DFT results

1. PbSnSe2 in P1, neutral Sn vacancy (site 1 of 3), 24-atom cell: DFT-PBEsol average outward movement of the atoms coordinating the defect site 0.084 Å, maximum host-atom displacement Δr_max 0.189 Å
2. MgAl4 in C2/m, (001) surface, 6.2 Å film: PET-OMAD-S (machine-learned potential) E_surf 1.15 J/m²
3. TiW2 (100) surface in Fmmm, 6.3 Å film: EAM (force field) E_surf 2.46 J/m²
4. GdScSi2 (010) surface in Amm2, 8.3 Å film: DFT-PBE average nearest-neighbor distance 2.639 Å, extent of the slab's atomic coordinates along the surface normal 6.449 Å, closest atom–atom distance 2.382 Å